At the r2SCAN meta-GGA level, Mn2TiP12 (space group #15) shows an average QTAIM charge of Ti of 1.57 e, an average QTAIM charge of Mn of 0.58 e and an average QTAIM charge of P of -0.23 e.